Simulation summary

C14 HfAl2 (P63/mmc) was studied in r2SCAN, where its E_coh equals 5.03 eV/atom. tetragonal CeB₄ (cerium tetraboride) (P4/mbm) was studied in r²SCAN+rVV10, where its E_coh equals 6.58 eV/atom. Within r2SCAN, hexagonal Ti₂CS (P6₃/mmc) is found to have an E_coh of 6.41 eV/atom. Within r2SCAN, α-BeCl2 (Ibam) is found to have an E_coh of 3.75 eV/atom. Experiment gives BeCl2 (phase not stated) a cohesive energy of 1058.1 kJ/mol (298.15 K, enthalpy of atomisation at 298 K). B2 TiCo (Pm-3m) was studied in r2SCAN, where its E_coh equals 5.10 eV/atom. cubic ScNi (Pm3̄m) was studied in r2SCAN, where its E_coh equals 4.81 eV/atom. Within r²SCAN+rVV10, rhombohedral LiCa₃OsO₆ (R3̄c) is found to have an E_coh of 5.65 eV/atom. monoclinic H₄B₂O₄ (hypodiboric acid) (P2₁/c) was studied in r²SCAN+rVV10, where its E_coh equals 4.78 eV/atom. galena (PbS) (Fm-3m) was studied in r²SCAN+rVV10, where its E_coh equals 3.76 eV/atom. When PbS (Fm-3m) is measured, the cohesive energy is 570 kJ/mol (heats of formation). orthorhombic SrB₄O₇ (strontium tetraborate) (Pmn2₁) was studied in r2SCAN, where its E_coh equals 6.65 eV/atom. Within r2SCAN, SbTeI (C2/m) is found to have an E_coh of 2.29 eV/atom. hexagonal NbAu₂ (P6/mmm) (on the r2SCAN structure) was studied in RPA, where its E_coh equals 4.67 eV/atom. Within r²SCAN+rVV10, ZnSnSb2 (I-42d) is found to have an E_coh of 2.77 eV/atom. Within RPA, grossite (CA2) (on the r2SCAN structure) is found to have an E_coh of 6.03 eV/atom. La2O2Te (I4/mmm) was studied in r²SCAN+rVV10, where its E_coh equals 6.67 eV/atom. carlinite (thallous sulfide) was studied in r²SCAN+rVV10, where its E_coh equals 3.01 eV/atom. Experiment gives Tl2S (R-3) a cohesive energy of 2.52 eV per atom (heats of formation). Within r²SCAN+rVV10, CdI2-type titanium dichloride is found to have an E_coh of 4.38 eV/atom. Within r²SCAN+rVV10, AuIn2 (Fm-3m) is found to have an E_coh of 3.33 eV/atom. Within r2SCAN, tetragonal Zr₂Co (I4/mcm) is found to have an E_coh of 5.52 eV/atom. Within r2SCAN, Tl2SeO4 (Pnma) is found to have an E_coh of 3.49 eV/atom. monoclinic LaVI₅O₁₆ (P2₁/c) was studied in r²SCAN+rVV10, where its E_coh equals 3.79 eV/atom. Within r2SCAN, cubic perovskite potassium niobium oxide is found to have an E_coh of 5.91 eV/atom. cubic NaI (sodium iodide) (Fm3̄m) (on the r2SCAN+rVV10 structure) was studied in diffusion Monte Carlo, where its E_coh equals 2.76 eV/atom. Experiment gives it a cohesive energy of 507 kJ/mol. tetragonal La₅Si₃ (I4/mcm) was studied in r²SCAN+rVV10, where its E_coh equals 5.14 eV/atom. α-niobium subcarbide (Pnma) was studied in r²SCAN+rVV10, where its E_coh equals 7.69 eV/atom. When Nb2C (hexagonal, P63/mmc) is measured, the cohesive energy is 8.1 eV per atom (atomization energy from thermochemical data at 298 K). 1T-nickel ditelluride was studied in r2SCAN, where its E_coh equals 3.28 eV/atom. Within r2SCAN, rock-salt calcium telluride is found to have an E_coh of 4.10 eV/atom. As measured, CaTe (Fm-3m) has a cohesive energy of 662 kJ/mol (heats of formation). Within r2SCAN, orthorhombic K₂AgVS₄ (Fddd) is found to have an E_coh of 3.75 eV/atom. triclinic Tl₄Nb₂S₁₁ (P1̄) was studied in r²SCAN+rVV10, where its E_coh equals 4.00 eV/atom. Within r²SCAN+rVV10, cubic W (tungsten) (Im3̄m) is found to have an E_coh of 8.40 eV/atom. When W (Im-3m) is measured, the cohesive energy is 8.9 eV per atom (0 K). Nb2SnC MAX phase (P63/mmc) was studied in r2SCAN, where its E_coh equals 6.40 eV/atom. Within r²SCAN+rVV10, Hf2Au (I4/mmm) is found to have an E_coh of 6.19 eV/atom.